Q: What does DFT (PBEsol) give for the (100) surface of NbSiC2 in Pmn21 (6.3 Å film)?
A: The surface energy per unit area is 2.10 J/m^2.

Task: estimate the DFT (PBEsol) result for RhCo2Al4 in R-3m.
Answer: near-Fermi-level density of states (DOS, window half-width ≈ 0.4 eV) 0.579 states/eV per atom

Task: estimate the r2SCAN+rVV10 result for the (110) surface plane of francium sodium iron chloride Fr$_{2}$NaFeCl$_{6}$ in Fm$\bar{3}$m, No. 225 (slab thickness = 11.0 Å).
Answer: magnetic moment 0.50 μB/atom

Task: estimate the DFT (PBEsol) result for Cr substituting for Mo in ScMoNi6 in Pmm2 (1 in 4).
Answer: energy of substitution 0.64 eV